Calculated properties

A (321) slab of Ce4Rh12Si [Im-3m] was studied in r2SCAN meta-GGA, where its surface energy equals 1.8 J/m2. Within r2SCAN meta-GGA, a (112) slab of paramelaconite (Cu4O3) is found to have a surface energy of 1.1 J/m2. A (211) slab of BaZn [Pm-3m] was studied in r2SCAN meta-GGA, where its surface energy equals 0.5 J/m2. The (100) surface of HfIrCu [Cmcm] was studied in r2SCAN meta-GGA, where its surface energy equals 2.2 J/m2. A (11-23) slab of Cr3FeO8Zn2 [R-3m] was studied in r2SCAN meta-GGA (remark: may be polar), where its surface energy equals 1.7 J/m2. Within r2SCAN meta-GGA, the (102) surface of Ca2ZnGe2O7 [P-421m] is found to have a surface energy of 0.9 J/m2. Within r²SCAN+rVV10, a (010) slab of Ba4Cu [Cmce] is found to have a surface energy of 0.4 J/m2. A (11-1) slab of GeNb8O48Pb16Ti3Zn4 [Cm] was studied in r2SCAN meta-GGA (remark: perhaps lowered by a distortion), where its surface energy equals 1.3 J/m2.